First-principles data

When KBiSTe (R3m) is calculated with DFT (PBEsol) (remark: doubtful), the hole effective mass m_h* harmonically averaged over directions is 0.340 mₑ.
We ran DFT (r2SCAN) on Li2PbGeS3Se (Cm) (remark: doubtful) and found that its hole effective mass m_h* harmonically averaged over directions is 0.777 mₑ.